Within r2SCAN, Ir₃₁Ge (Pm-3m) (spin-unpolarized) is found to have a formation energy per atom of 0.0 eV per atom.

Na₅InS₄ (P2₁/m) was studied in r2SCAN, where its B0 equals 27 GPa.

Pd₂Ag (I4/mmm) was studied in r2SCAN, where its shear elastic modulus equals 52 GPa and its modulus of elasticity in tension equals 139 GPa.

HgZn₃Se₄ (P-43m) was studied in r2SCAN, where its high-frequency dielectric constant ε∞ (r2SCAN) equals 7.45.

Within r2SCAN, Dy₂Au₃Ga₅ (Cmc2₁) (remark: 4f moments left out) is found to have a magnetic moment per atom of 0.0 μB per atom.

Within r2SCAN, Sr₂SeS (R-3m) is found to have a shear elastic modulus of 32 GPa and a modulus of elasticity in tension of 79 GPa.

Ba₂ZnO₃ (C2/c) was studied in r2SCAN, where its computed smallest direct gap equals 3.44 eV.

BaNd₂S₄ (I-42d) was studied in GW (G0W0 from r²SCAN) (remark: 4f levels left out), where its computed electronic band gap equals 3.3 eV.

Within r²SCAN+rVV10, MgZn₄Se₅ (I-4) is found to have a formation energy per atom of -0.9 eV per atom.

the (11-2) Sr₂(O₂)F₂ surface (C2/m) was studied in r2SCAN, where its E_surf equals 0.6 J/m^2.

BaZrTeO₆ (P-31c) was studied in DD-RSH-CAM with spin-orbit coupling, where its computed electronic band gap equals 6.6 eV.

the (010) BaPdBi surface (Pnma) was studied in PBEsol, where its vacuum work function equals 3.2 eV.